Simulation summary

[r2SCAN+rVV10] amorphous SiO2 of ordinary density, built by bond switching, one CO molecule, at one cell's lowest site, centred 3.27 Å from the nearest atom of the undisturbed glass, closest contact C to O 3.09 Å (remark: not checked against measurements; the glass is a bond-switching model): solution energy (from the free gas, negative if bound) = -0.33 eV, zero-point correction to the solution energy = 0.02 eV